DFT results

DFT-PBE gives a neutral sulfur-site vacancy in a sheet of ZrS2 (supercell size: 36 atoms) a net spin moment of the cell of 0.000 μB and a largest spin moment on one atom of 0.000 μB. RPBE predicts that phosphorus replacing oxygen (site 3 of 3) in ordered Mg0.75Zn0.25O in P4/mmm ((001)-oriented, in-plane biaxial strain of +1.6%, 1 of 16 sites doped) (remark: doubtful: the moment doesn't fit the electron count, so bands are partly filled on this k-mesh) has a net spin moment of the cell of 0.848 μB and a largest spin moment on one atom of 0.192 μB. DFT-PBE predicts that indium replacing zinc (site 3 of 3) in CdZnSSe in P3m1 (1 in every 9 substituted) (remark: doubtful: the moment doesn't fit the electron count, so bands are partly filled on this k-mesh) has a net spin moment of the cell of 0.778 μB and a largest spin moment on one atom of 0.161 μB. HSE03 gives aluminum replacing tin (site 2 of 2) in PbSn2C3 in P3m1 (1 in every 8 substituted) (remark: doubtful) a net spin moment of the cell of 0.000 μB and a largest spin moment on one atom of 0.000 μB.